AlPd$_2$Zr$_2$ (C2/c, No. 15) by DFT (r2SCAN) -> Zr-site V$_{zz}$ -2.47 ×10²¹ V/m², (V$_{xx}$ − V$_{yy}$)/V$_{zz}$ at the Zr site 0.78, modulus of the zirconium nuclear quadrupole coupling e²Qq/h 10.5 MHz, highest-frequency Zr NQR line 2.88 MHz, Pd-site V$_{zz}$ 8.20 ×10²¹ V/m², (V$_{xx}$ − V$_{yy}$)/V$_{zz}$ at the Pd site 0.53
Zn$_2$AgRhBa$_4$ (P$\bar{6}$m2, No. 187) by r²SCAN+rVV10 -> Rh-site V$_{zz}$ 6.30 ×10²¹ V/m², (V$_{xx}$ − V$_{yy}$)/V$_{zz}$ at the Rh site 0.00, Ag-site V$_{zz}$ 9.33 ×10²¹ V/m², (V$_{xx}$ − V$_{yy}$)/V$_{zz}$ at the Ag site 0.00
BiHfSc (I4/mmm, No. 139) by DFT (r2SCAN) -> density of states at the Fermi energy 0.95 per eV per atom
Li$_2$VF$_5$·H$_2$O (P$\bar{1}$, No. 2) by r²SCAN+U -> on-site magnetic moment m_V 1.51 μB
ZrTe2 (C2/m) by r²SCAN+rVV10 -> shear modulus μ 34.2 GPa, E-modulus 87.1 GPa, Poisson's ratio 0.28, ρ 7.19 g cm⁻³, bulk modulus of elasticity 61.5 GPa, universal anisotropy factor A$_U$ 0.49; vs observed: ZrTe2 (P-3m1): density = 6.38 g/cm³
CoFeTi$_2$ (Fm$\bar{3}$m, No. 225) by DFT (r2SCAN) -> optical reflectivity R at 450 nm 51 %, optical reflectivity R at 550 nm 53 %, optical reflectivity R at 633 nm 55 %, optical reflectivity R at 650 nm 55 %
Pa$_2$CrTlO$_8$ (Cmmm, No. 65) by DFT (r2SCAN) -> NN Cr–O separation 2.02 angstrom, NN Pa–O separation 2.11 angstrom, NN Tl–O separation 2.12 angstrom
PuSrRbCl$_6$ (P$\bar{3}$1c, No. 163) by r²SCAN+rVV10 -> on-site magnetic moment m_Pu 4.71 μB
Zn$_5$Pd$_2$ (P4/mbm, No. 127) by DFT (r2SCAN) -> Drude plasma energy ħΩ_p 7.14 eV, rms Fermi velocity ⟨v_F²⟩^(1/2) 9.14 ×10⁵ m/s, figure of merit ρ$_{0λ}$ 9.73 ×10⁻¹⁶ Ω m², lowest plasma frequency ω$_p$ 5.74 eV, maximum Drude plasma frequency 7.74 eV, resistivity–mean free path product along the best axis 8.48 ×10⁻¹⁶ Ω m²
BeK$_2$Cs$_2$P$_2$ (R$\bar{3}$m, No. 166) by r²SCAN+rVV10 -> volume per atom 36 A^3/atom
K$_2$CoO$_6$H$_6$ (R$\bar{3}$, No. 148) by r²SCAN+U -> ΔE to next VB (same spin) 0.00 eV
chromous oxide (Cccm, No. 66) by r²SCAN+U -> band-gap shift per unit pressure -20.0 meV/GPa, theoretical volume deformation potential of the band gap a$_V$ 2.80 eV, theoretical dE_g^dir/d ln V 2.80 eV, logarithmic volume derivative of the magnetic moment 0.31, bulk modulus of elasticity 140 GPa
Cm$_2$Cu$_2$I (P$\bar{6}$m2, No. 187) by r²SCAN+rVV10 -> Cm 6d partial density of states at the Fermi level per eV per Cm atom 0.71, Cm 5f partial density of states at the Fermi level per eV per Cm atom 0.12, Cu 3d partial density of states at the Fermi level per eV per Cu atom 0.056, I 5p partial density of states at the Fermi level per eV per I atom 0.041
MoFe5 (F-43m) by DFT (r2SCAN) -> density of states at the Fermi energy 1.08 per eV per atom
AgInSn3 (C2/m) by DFT (r2SCAN) -> absorption cross section per unit volume of a small sphere in water from 400 to 700 nm 7.1 μm²/μm³, absorption cross section per unit volume of a small sphere in water from 700 to 1350 nm 2.2 μm²/μm³
epidote (Ca$_2$FeAl$_2$Si$_3$O$_{13}$H) by r²SCAN+U -> theoretical VBM–CBM gap 2.6 eV
YRbFr$_2$Br$_6$ (Fm$\bar{3}$m, No. 225) by r²SCAN+rVV10 shifted to the HSE06 gap -> threshold energy for direct absorption of 10 per micrometer 5.74 eV, α at 589 nm (direct transitions only) 0.00 per μm, limiting efficiency of a 0.5-micrometre-thick solar cell based on the direct absorption spectrum 0.0 %
ZnIr$_4$La$_2$P$_3$ (P$\bar{4}$m2, No. 115) by DFT (r2SCAN) -> DOS at E$_F$ with SOC 0.44 per eV per atom, SOC-corrected cohesive energy 5.47 eV/atom
CsRuV2O8 (C2/m) by DFT (r2SCAN) -> m*$_{DOS}$ (electrons) 4.5 mₑ, electron effective density of states (Nc) at 300 K 2.4e+20 cm^-3, energy difference from the first conduction band to the next with the same spin 0.23 eV, m$_h$ 6.2 mₑ, effective hole mass for density of states calculations 8.4 mₑ, effective DOS N$_v$ (T = 300 K) 6.1e+20 cm^-3
Sn$_8$AuLa$_2$ (P4/mmm, No. 123) by DFT (r2SCAN) -> La 5d partial density of states at the Fermi level per eV per La atom 0.46, La 4f partial density of states at the Fermi level per eV per La atom 0.16, Au 5d partial density of states at the Fermi level per eV per Au atom 0.13, Sn 5s partial density of states at the Fermi level per eV per Sn atom 0.086, Sn 5p partial density of states at the Fermi level per eV per Sn atom 0.40
perovskite TaThN$_3$ by DFT (r2SCAN) -> band-gap shift per unit pressure -7.6 meV/GPa, theoretical volume deformation potential of the band gap a$_V$ 1.97 eV, theoretical dE_g^dir/d ln V 1.97 eV, bulk modulus of elasticity 259 GPa
dysprosium orthochromite (Pnma, No. 62) by r²SCAN+U -> total magnetic moment μ$_{tot}$ excluding 4f electrons 0.00 μB per formula unit
ZnAu$_4$Sc$_5$ (P4/mmm, No. 123) by DFT (r2SCAN) -> ε$_2$^inter(0.5 eV) 82, ε$_2$^inter(0.75 eV) 32, ε$_2$^inter(1 eV) 15, ε$_2$^inter(1.25 eV) 9.3, ε$_2$^inter(1.5 eV) 9.1, ε$_2$^inter(2 eV) 7.1
Na3Y3NpS8 (R-3m) by DFT (r2SCAN) -> heat of formation -2.1 eV/atom